{"compound": "Si(111), with one Cl on each top Si atom", "system": "surface Si atom (bonded to 3 Si, and to F of the adsorbate; 1.3 Å below the adsorbate-free surface's top heavy atom) beside reacted XeF2 (split into Xe (with no bond to the surface) and 2 × F (on Si)), coverage 0.87 per nm²", "method": "r2SCAN ΔSCF on r2SCAN+rVV10 geometries", "remark": "its lab check passed, but had no case like this; other products may be lower", "BE(Si 2p3/2) relative to E_vac of the surface prior to adsorption (single-line experimental calibration) [eV]": 105.82, "binding energy offset of the silicon 2p3/2 photoemission peak from the substrate's own peak [eV]": 0.75, "initial-state Si 2p3/2 chemical shift referenced to the substrate signal [eV]": 0.22, "relaxation contribution to the Si 2p3/2 chemical shift with respect to the substrate peak [eV]": 0.53}
{"compound": "bare (0001) β-Si3N4", "system": "surface Si atom (bonded to H and 3 N; 0.3 Å below the adsorbate-free surface's top heavy atom) beside intact adsorbed SiHMe3, at a coverage of 0.67/nm²", "method": "HSE06 ΔSCF on r2SCAN+rVV10 geometries", "remark": "its lab check passed, but had no case like this; the surface is metastable, as it has a lower form; at best metastable, as a reacted form is lower", "BE(Si 2p3/2) relative to E_vac of the surface prior to adsorption (single-line experimental calibration) [eV]": 106.95, "binding energy offset of the silicon 2p3/2 photoemission peak from the substrate's own peak [eV]": 0.14}
{"compound": "hydroxylated (-111) surface of monoclinic HfO2 with 2.3 terminal and 2.3 bridging OH groups per nm²", "system": "Si atom (in C5H12CuSi; bonded to 4 C) of the adsorbed product of the step O-H* + Cu(hfac)(vtms) → O-Cu(vtms)* + Hhfac (vtms = vinyltrimethylsilane), at a coverage of 0.76/nm²", "method": "HSE06 ΔSCF on r2SCAN+rVV10 geometries", "remark": "its lab check passed, but had no case like this; the product may have lower forms", "BE(Si 2p3/2) relative to E_vac of the surface prior to adsorption (single-line experimental calibration) [eV]": 105.46}
{"compound": "half-monolayer (2×1) phase of O in triply coordinated sites on Mo(110)", "system": "Si atom (in SiH3; bonded to 3 H, and to O of the surface) of the adsorbed product of the step SiH3(NiPr2) → SiH3* + NiPr2*, at a coverage of 0.89/nm²", "method": "PBEsol ΔSCF on r2SCAN+rVV10 geometries", "remark": "its lab check passed, but had no case like this; the product may have lower forms", "EB(Si 2p3/2) (EF = 0, calibrated to one experimental line) [eV]": 101.28}
{"compound": "(101) face of alpha-cristobalite SiO2 with 2.4 O-bound trimethylsilyl groups and 2.4 OH groups per square nanometre", "system": "surface Si atom (bonded to O and 2 C, and to Si of the adsorbate; 1.4 Å below the adsorbate-free surface's top heavy atom) beside reacted SiF2 (turned into CH3F2Si (with CH3 from the slab, on Si)), at a coverage of 0.61/nm²", "method": "r2SCAN ΔSCF on r2SCAN+rVV10 geometries", "remark": "its lab check passed, but had no case like this; one of several forms of this termination; other products may be lower", "BE(Si 2p3/2) relative to E_vac of the surface prior to adsorption (single-line experimental calibration) [eV]": 105.78, "binding energy offset of the silicon 2p3/2 photoemission peak from the substrate's own peak [eV]": -2.06, "initial-state Si 2p3/2 chemical shift referenced to the substrate signal [eV]": -1.49, "relaxation contribution to the Si 2p3/2 chemical shift with respect to the substrate peak [eV]": -0.57}
{"compound": "pristine (001) facet of C54-type TiSi2", "system": "surface Si atom (bonded to Si and 3 Ti, and to N of the adsorbate; 0.1 Å above the adsorbate-free surface's top heavy atom) beside intact adsorbed SiH2(NHtBu)2, at a coverage of 0.64/nm²", "method": "RPBE ΔSCF on r2SCAN+rVV10 geometries", "remark": "its lab check passed, but had no case like this; the thin slab distorts; the surface is metastable, as it has a lower form; at best metastable, as a reacted form is lower", "EB(Si 2p3/2) (EF = 0, calibrated to one experimental line) [eV]": 99.63, "binding energy offset of the silicon 2p3/2 photoemission peak from the substrate's own peak [eV]": 0.56}
{"compound": "clean Pd(111) surface", "system": "Si atom (bonded to N and 3 C) of intact adsorbed SiMe3(NMe2), at a coverage of 0.95/nm²", "method": "r2SCAN ΔSCF on r2SCAN+rVV10 geometries", "remark": "its lab check passed, but had no case like this", "EB(Si 2p3/2) (EF = 0, calibrated to one experimental line) [eV]": 100.67}
{"compound": "bare Si0.5Ge0.5(100), with buckled dimers (p(2×2))", "system": "surface Si atom (bonded to 2 Si and Ge, and to O of the adsorbate; 0.7 Å below the adsorbate-free surface's top heavy atom) beside intact adsorbed HCOOH, coverage 0.82 per nm²", "method": "HSE06 ΔSCF on r2SCAN+rVV10 geometries", "remark": "one random arrangement of the alloy", "BE(Si 2p3/2) relative to E_vac of the surface prior to adsorption (single-line experimental calibration) [eV]": 105.14, "binding energy offset of the silicon 2p3/2 photoemission peak from the substrate's own peak [eV]": 0.91}